Simulation summary

GGA-PBEsol gives a (1 0 0)-oriented surface of Si2CGe [#31] (slab thickness = 10.0 Å) an electron affinity of 4.50 eV. HSE06 hybrid DFT predicts that the (10-10) surface of Sc2GaN3 [P-3m1] (10.9 Å film) has an ionization potential of 4.90 eV. Experimentally, bulk MgTe (β, wurtzite, P63mc) has a band gap of 3.49 eV (direct). r2SCAN meta-GGA predicts that a (10-10)-oriented surface of wurtzite MgTe [#186] (slab thickness = 7.9 Å) has a calculated minimum vertical band gap of 3.112 eV. GGA-PBEsol predicts that V substituting for Sn in SrSnO3 [R-3] (1 in 6) has a M_tot per cell of 1 Bohr magnetons and a largest single-site spin moment (m_max) of 0.913 Bohr magnetons. GGA-PBEsol predicts that CdMnSe2 [Cm] has a calculated widest band gap in the vicinity of the Fermi level of 0.825 eV and a calculated energy gap between occupied and unoccupied states of 0.825 eV. GGA-PBEsol gives a neutral Ir-on-Co antisite defect in CoIrGeSi [#4] (32-atom cell, chemical potentials of the pure elements) a defect formation energy of 0.25 eV. HSE06@PBE predicts that CaKCO3F [#187] has a calculated VBM–CBM gap of 6.10 eV. PW91 gives the (11-20) surface of PbSnSTe [R3m] (6.6 Å film) (remark: doubtful: it includes the strain energy of another functional's geometry) a surface energy γ of 0.34 J/m2. GGA-PBEsol predicts that a B substitutional in C [#141] (1-in-32 doping, with -1% equibiaxial strain parallel to (001)) has an a of 2.490 Å, a lattice parameter c of 3.586 Å, a mean distance between the dopant and its 4 nearest neighbours of 1.578 Å and a change in average atomic volume of 0.565 %. GGA-PBE predicts that Ni6PSn2 [P-62m] has a N(E) within ~0.4 eV of EF of 0.323 states/eV per atom. GGA-PBEsol predicts that a (001) film of NiCu6 (about 8 Å thick ({311} on the underlying cubic axes), with Au for the outermost Cu) (remark: doubtful) has a geometric thickness (center to center of the outermost atoms) of 6.928 Å. r2SCAN meta-GGA predicts that a (1 1 0)-oriented surface of SnSe2 [#122] (slab thickness = 8.9 Å) has an ionization potential of 6.32 eV.